First-principles data

Task: estimate the PET-OMat, by classical dynamics result for K2CuF5 in P4/mmm (element: F, temperature: 600, vacancies: 2) (remark: an upper limit).
Answer: log10 of the F tracer diffusion coefficient (or its upper bound) at 600 K with 2% F vacancies, from MD with a universal interatomic potential -7.03 cm²/s and log₁₀ σ_F (ionic, 600 K, 2% of F sites vacant, universal-potential MD, value or upper limit) -2.01 S/cm